DFT results

osmium (Os) (space group #194), N–vacancy complex, N coordinated by 3 Os / r2SCAN+rVV10 on rescaled r2SCAN geometries (remark: not checked against measurements) / binding energy of interstitial N to the vacancy (positive if they attract, without zero-point energy): 2.29 eV / binding energy of interstitial N to the vacancy (positive if they attract, with zero-point energy from r2SCAN): 2.34 eV